First-principles data

A (11-20)-oriented surface of Ga₄CuIr₂Sr (space group R-3m) (4.2-Å-thick slab) was studied in PBEsol, where its surface energy equals 1.14 J/m².
Within HSE06, WRuCuNi (space group Pmmm) is found to have a calculated band gap of 0.00 eV.
Within r2SCAN, Sb substituting for Mg in Ba2MgMoO6 (space group Fm-3m) (1 in 4) is found to have a net spin moment of the cell of 2.999 μB and a largest spin moment on one atom of 0.845 μB.
Within PBEsol, NaLiMn3Te4 (space group Cm) is found to have a mean distance from Na to its 6 nearest neighbours of 3.143 Å and a mean distance from Li to its 6 nearest neighbours of 3.067 Å.
Within PBEsol, NiPdF₂ (space group R-3m) is found to have a magnetic moment of 0.40 μB per atom.
Within HSE06, Ru substituting for Sr (4-fold site) in SrHfO3 (space group Cmcm) (1 in 8) is found to have a calculated gap between filled and empty levels of 2.800 eV, a net spin moment of the cell of 4 μB and a largest spin moment on one atom of 2.800 μB.
A neutral N vacancy (site 8 of 8) in Ga₃In₃Sc₂N₈ (space group Cm) (32-site supercell, all Δμ = 0 relative to the elemental phases) was studied in MACE-MPA-0 (machine-learned potential), where its formation energy equals 2.32 eV.
The (100) surface of BaMg2AuZn (space group I4mm) (9.0 Å film) was studied in MS1, where its work function equals 3.10 eV.
A Re-for-Ga substitution in hexagonal GaInO₃ (x_Re = 25%) was studied in LDA (remark: doubtful), where its net spin moment of the cell equals 0.122 μB and its largest spin moment on one atom equals 0.042 μB.
Within PBEsol+DMFT, a (001)-oriented surface of oP10-chromium tetraboride (5.7-Å-thick slab) is found to have a largest lasting moment of a d shell in the paramagnet of 0.575 μB, a largest instantaneous moment of a d shell of 1.929 μB and a mass enhancement of the quasiparticles of 1.371.
A neutral Ag-on-Mg antisite (next to 4 Ag, 7 Mg and 3 Rh) in Mg6RhAg2 (space group P-3m1) (36-atom cell, from the pure elements) was studied in r²SCAN+D3(BJ) (remark: doubtful: it includes the strain energy of another functional's geometry), where its formation energy equals 0.81 eV.
Within GAM, Ba2TiSnO6 (space group P4/mmm) is found to have a volume of 14.0 Å³ per atom.
An As-for-Ge substitution (next to 1 Si and 3 Sn) in SnGe₄Si (space group P3m1) (1 in every 16 substituted) was studied in SCAN (remark: doubtful: it includes the strain energy of another functional's geometry), where its substitution energy equals 0.08 eV.
Within PET-OMAD-S (machine-learned potential), a (110)-oriented surface of cobalt monoboride (space group I4₁/amd) (6.2-Å-thick slab) is found to have a surface energy of 2.45 J/m².
Sn₆Ge₉Si (space group Cm) was studied in TPSS, where its density of states within about 0.4 eV of the Fermi level equals 0.129 states/eV per atom.
Within r2SCAN, Zn₇Cu₂La₃ (space group C2/m) is found to have a formation energy of -0.30 eV per atom.
Within r2SCAN, helvite (Mn₄Be₃Si₃O₁₂S) (remark: not the ground state) is found to have a Poisson's ratio (Hill average) of 0.334, a longitudinal speed of sound in a polycrystal of 7.606 km/s, a transverse speed of sound in a polycrystal of 3.799 km/s and an elastic Debye temperature of 549.4 K.
Within PBEsol, a neutral Ru vacancy (site 3 of 3) in Al₆Cu₂IrRu₃ (space group P4mm) (48-site supercell, all Δμ = 0 relative to the elemental phases) is found to have a formation energy of 1.55 eV.
Within PET-OMat-S (machine-learned potential), Mo₆NbTa₅ (space group Immm) is found to have a formation energy of -0.16 eV per atom.
Within MACE-MPA-0 (machine-learned potential), a neutral Hf-on-Pd antisite defect in Pd₄ZrHf₂Si₄ (space group C2/m) (33-site supercell, all Δμ = 0 relative to the elemental phases) is found to have a formation energy of 1.70 eV.
A Pb-for-Sb substitution (site 3 of 3) in SnPt₂Sb₃ (space group Pm) (x_Pb = 16.7%) was studied in r2SCAN, where its density of states within about 0.4 eV of the Fermi level equals 0.296 states/eV per atom.
InGaSTe (space group P-6m2) was studied in r²SCAN+D3(BJ), where its lattice constant a equals 3.951 Å and its lattice constant c equals 16.75 Å.
Within TASK, a nanosheet of SnGe₂Te₃ (space group P3m1) (1 layer thick) (remark: doubtful) is found to have an ionization energy of 3.30 eV.
Within r2SCAN, a Ni-for-Ge substitution (site 1 of 2) in Pd₂Ge (space group P31m) (1 in every 9 substituted) is found to have a substitution energy of 2.36 eV.